| Compound | Symmetry | Functional | Remark | Result |
|---|---|---|---|---|
| PtSBr$_2$ | P$\bar{1}$, triclinic | r2SCAN+rVV10 | - | electron effective mass for density of states calculations 1.8 m0; effective density of states for electrons at T = 300 K 6e+19 cm^-3; energy of the next conduction band above the lowest one 0.16 eV; hole effective mass 1.5 m0; m$_{dh}$* 2.8 m0; effective DOS N$_v$ (T = 300 K) 1.2e+20 cm^-3 |
| Cs6Dy21S34Cl | C2/m | hybrid DFT (HSE06) | 4f levels left out | calculated E$_g$ (direct) 2.75 eV |
| La$_3$MgPd$_{12}$ | P4/mmm, tetragonal | DFT (r2SCAN) | - | Bader partial charge averaged over La sites 1.47 e; Bader partial charge averaged over Mg sites 1.61 e; Bader partial charge averaged over Pd sites -0.50 e |
| KCeVCl$_6$ | P$\bar{3}$1c, trigonal | hybrid DFT (HSE06) | - | calculated E$_g$ (direct) 3.83 eV |